First-principles data

1. BaSrAl3GaO8 [P3]: r2SCAN+D4 heat of formation -3.14 eV atom⁻¹
2. A15 Mo3Pt [Pm-3n]: r²SCAN heat of formation -0.10 eV atom⁻¹
3. ordered Ga0.8Al0.2Sb [I-4m2]: r2SCAN+rVV10 (remark: doubtful: it includes the strain energy of another functional's geometry) heat of formation -0.20 eV atom⁻¹
4. Ca2PI [R-3m]: DFT-LDA heat of formation -1.64 eV atom⁻¹
5. In3AlN2P2 [Cm]: GGA-PBEsol heat of formation -0.16 eV atom⁻¹
6. MgBeGe2As4 [I-4]: HSE heat of formation -0.26 eV atom⁻¹
7. EuAg2Si2 [I4/mmm]: GGA-PBEsol heat of formation -0.45 eV atom⁻¹
8. LaCo2PbSi [I4mm]: DFT-LDA (remark: doubtful: it includes the strain energy of another functional's geometry) heat of formation -0.42 eV atom⁻¹
9. Sn2HfGeN4 [Cm]: PET-MAD-S 1.6 (machine-learned potential) heat of formation -0.43 eV atom⁻¹
10. ordered Si0.5Ge0.375Sn0.125 [R3m]: HSE heat of formation 0.08 eV atom⁻¹
11. ordered Sr0.5Ca0.5Te [P4/mmm]: PBEsol+D3 heat of formation -1.78 eV atom⁻¹
12. Li3VSe2Te2 [Cmm2]: GGA-PBEsol heat of formation -0.73 eV atom⁻¹
13. K2Li4BiAs [Pmm2]: r2SCAN+SOC heat of formation -0.64 eV atom⁻¹
14. InGa3AlN5 [R3m]: r2SCAN+D3(BJ)+SOC heat of formation -0.71 eV atom⁻¹
15. Cu2InBSe4 [I-4]: r2SCAN+SOC (remark: doubtful: it includes the strain energy of another functional's geometry) heat of formation -0.34 eV atom⁻¹
16. ZrWTi2Si4 [Pm]: GGA-PBEsol heat of formation -0.67 eV atom⁻¹
17. Au3In4 [Cmmm]: PET-OMAD-S (machine-learned potential) (remark: doubtful: it relaxed to a cell whose proportions differ from the given one's by over 8%) heat of formation -0.14 eV atom⁻¹
18. ordered AlAs0.25Sb0.75 [I-42m]: PBEsol+D3 heat of formation -0.19 eV atom⁻¹
19. Ru6Zn2SiGe3 [I4mm]: GGA-PBEsol heat of formation -0.28 eV atom⁻¹
20. ScHf3N2S2 [P3m1]: HSE heat of formation -1.72 eV atom⁻¹
21. Zr3GaC [Pm-3m]: HSE heat of formation -0.66 eV atom⁻¹
22. Cu3VS4 [P-43m]: SevenNet-l3i5 (machine-learned potential) heat of formation -0.48 eV atom⁻¹
23. H2AsPZrO6 [P3m1]: DFT-LDA heat of formation -2.06 eV atom⁻¹
24. NaMoCl6 [R-3]: SCAN (remark: doubtful: it includes the strain energy of another functional's geometry) heat of formation -1.26 eV atom⁻¹